r²SCAN+rVV10 run on Ge(111) surface covered with adsorbed hydrogen, reaction Si3H8(g) + H* → Si2H5* + SiH4(g) (exchange with a surface group; the molecule's Si atom gives one of its own H atoms to the leaving group, and takes the surface's) at a surface Ge atom, surface cell area 1.25 nm² finished: R(Si-Ge) in the transition-state geometry, new bond = 3.49 Å, TS bond distance Si-H, shorter of the two bonds formed in the reaction = 1.63 Å, distance between Si and H at the transition state, the longer of two bonds the reaction forms = 2.17 Å, d(Si–Si) at the TS (bond cleaved) = 2.76 Å, transition-state interatomic distance of the Si–H bond broken in the reaction = 1.66 Å, transition-state interatomic distance of the Ge–H bond broken in the reaction = 1.57 Å
HSE06 on r²SCAN geometries run on amorphous InGaZnO_x (In/Ga/Zn molar ratio 1/1/4), O atom (bonded to 1 In and 3 Zn; 2.85 Å from the defect) at interstitial H (charge -1; as H on metal; nearest metals Zn at 1.6 Å, Zn at 1.8 Å, In at 2.9 Å, Zn at 3.0 Å and In at 3.3 Å) (remark: such values missed their lab check; a learned potential made the glass; usually not the lowest form at this charge) finished: ¹⁷O quadrupole coupling constant (C_Q) = -1.80 MHz
LAK on r²SCAN geometries run on amorphous InGaZnO_x (In/Ga/Zn molar ratio 2/1/2), O atom (bonded to 3 In and 1 Zn; 3.12 Å from the defect) at interstitial H (charge -1; as a hydroxyl; nearest metals In at 2.6 Å, In at 2.6 Å, Zn at 2.7 Å, Zn at 2.8 Å and Zn at 3.0 Å) (remark: such values missed their lab check; a learned potential made the glass; it may ionize in a larger cell; metals trap two of the electrons, and in HSE06 such forms are almost never as stable as charge +1; includes a lasting rearrangement of the glass) finished: ¹⁷O quadrupole coupling constant (C_Q) = 3.01 MHz
r²SCAN+rVV10//rev-vdW-DF2 run on surface-bound AlI3 on aluminum-terminated Al3Ti(110) (remark: the same calculation in rev-vdW-DF2 missed its lab check on binding energies; some starts fell apart, so it may be short-lived) finished: adsorption Gibbs free energy ΔG_ads(T, p) at T = 200 °C and p = 10 Pa, harmonic approximation = -1.14 eV, adsorption Gibbs free energy ΔG_ads(T, p) at T = 300 °C and p = 10 Pa, harmonic approximation = -0.88 eV, adsorption Gibbs free energy ΔG_ads(T, p) at T = 400 °C and p = 10 Pa, harmonic approximation = -0.62 eV